Calculated properties

Crystal & Space group & Method & K0 [GPa] \\
\hline
La2Y5Sc2 & P-1, No. 2 & r2SCAN meta-GGA & 35 \\